DFT results

* VSe2/1L GaTe junction: r2SCAN+rVV10 unrelaxed work of separation 0.255 J/m², spacing 3.58 Å, work function of the contact 5.23 eV, change of vacuum level on adding the sheet -0.308 eV
* film of tetragonal WO3 (001) on tetragonal BiOF (001): r2SCAN+rVV10 with HSE06 band edges valence offset (film less substrate) -1.46 eV, conduction offset (film less substrate) -4.00 eV
* film of cubic MgAl2O4 (110) on cubic Ge (110): r2SCAN+rVV10 with HSE06 band edges valence offset (film less substrate) -4.61 eV, conduction offset (film less substrate) 1.99 eV
* beta-NaFeO2-type CdGeN2: HSE06 (remark: or more) least vertical distance from the electrons' band to the next, near its edge, in HSE06 3 eV
* fcc Cu (110) on cubic V3Sb (110), coincidence cell 3: r2SCAN+rVV10 work of separation 4.30 J/m², shortest distance across 2.48 Å, contact potential 0.678 eV
* hexagonal Hf2ZnN (hafnium zinc nitride) (P63/mmc), (20-21)-oriented surface: r2SCAN surface energy 1.84 J/m²
* fcc Cu (111) on trigonal Ta2C (0001): r2SCAN+rVV10 work of separation 4.54 J/m², shortest distance across 2.47 Å, contact potential -0.221 eV
* Fm-3m NaF(100) on P-1 HfZrO4(001) [baddeleyite (001)]: r2SCAN+rVV10 work of separation 0.739 J/m², shortest distance across 2.04 Å, interface dipole -2.24 eV
* hexagonal Tm (10-10) on a rhombohedral LaCuO2 (01-12) substrate: r2SCAN+rVV10 with HSE06 band edges (remark: this method failed a lab check: a barrier's change between two metals on one substrate; 4f levels left out) electron barrier 0.657 eV, hole barrier 3.16 eV
* TiSi/InP (001) contact: r2SCAN with HSE06 band edges (remark: this method failed a lab check: a barrier's change between two contacts on one III–V crystal; this method failed a lab check: a barrier's change between two nitrides or other such compounds on Si or Ge) electron barrier 0.324 eV, hole barrier 1.01 eV
* A15 Nb3Te (111) on Td-TaIrTe4 (001): r2SCAN+rVV10 work of separation 1.63 J/m², shortest distance across 2.78 Å, contact potential -0.927 eV
* P-6m2 WN(0001) on P42/mnm MgF2(100): r2SCAN+rVV10 (remark: this method failed a lab check: work of separation) work of separation 0.723 J/m²